First-principles data

Compound, Space group, Functional, Formation energy [eV atom⁻¹]
MoTi3C2Si2, Pmm2, SOGGA, -0.30